Simulation summary

a single quintuple layer of In2Se2Te in the α-In2Se3 type with Se-In-Se-In-Te atomic sheets from the bottom (relaxed from a polar start, fourfold metal below and sixfold above) was studied in PBEsol (remark: not checked against measurements; rough, as the gap is nearly or fully closed), where its separation of the two outermost atomic planes equals 6.87 Å, its height of the middle anion above the metals' mean equals 0.461 Å, its out-of-plane polarization P_2D (positive upward) equals -7.13 pC/m and its V(top vacuum) − V(bottom vacuum) equals -0.805 V.